Computed values

melt-quenched amorphous Se0.505As0.24Ga0.14Ge0.115 by HSE06 hybrid DFT (remark: a learned potential made the glass) → computed Eg excluding tail states 2.10 eV
melt-quenched amorphous Se0.608Te0.162Ge0.14Sb0.09 by HSE06 hybrid DFT (remark: a learned potential made the glass) → computed Eg excluding tail states 1.91 eV